First-principles data

1. CsZrBrCl6 (C2/m): r2SCAN+rVV10 net magnetic moment μ 0.0 Bohr magnetons per atom
2. YAg4 (I4/m): DFT-LDA net magnetic moment μ 0.0 Bohr magnetons per atom
3. Li₄CaSn₄Te₇ (P2₁/m): r2SCAN+rVV10 net magnetic moment μ 0.0 Bohr magnetons per atom
4. Tl₂PbGeI₆ (R3): optB86b-vdW net magnetic moment μ 0.0 Bohr magnetons per atom
5. Ti2TcB2 (Immm): r2SCAN meta-GGA net magnetic moment μ 0.0 Bohr magnetons per atom
6. antimony oxybromide (SbOBr) (Ama2): r2SCAN+D4 net magnetic moment μ 0.0 Bohr magnetons per atom
7. tin monosulfide (SnS) (P6₃mc): r2SCAN+rVV10 net magnetic moment μ 0.0 Bohr magnetons per atom
8. HgNiS2 (P21/c): r2SCAN+rVV10 net magnetic moment μ 0.0 Bohr magnetons per atom
9. NaNbSi₂O₇·3H₂O (P1): PBE0 net magnetic moment μ 0.0 Bohr magnetons per atom
10. KMo₂TcTe₃ (P2₁/m): r2SCAN+rVV10 (remark: the magnetic order is undecided) net magnetic moment μ 0.0 Bohr magnetons per atom
11. Cs₂Ni₃S₄ (P6₃/mmc): r2SCAN+rVV10 net magnetic moment μ 0.0 Bohr magnetons per atom
12. LaBr₄O₂(ClO₂) (P1): r2SCAN+rVV10 net magnetic moment μ 0.0 Bohr magnetons per atom
13. GdMgOsH6 (F-43m): r2SCAN meta-GGA (remark: the magnetic order is undecided) net magnetic moment μ 0.0 Bohr magnetons per atom
14. RhCd (Pm3̄m): r2SCAN meta-GGA net magnetic moment μ 0.0 Bohr magnetons per atom
15. Na₅NpO₆ (C2/m): r2SCAN meta-GGA net magnetic moment μ 0.0 Bohr magnetons per atom
16. SrNi₂Be₃Al₆ (P6/mmm): GGA-PBE net magnetic moment μ 0.0 Bohr magnetons per atom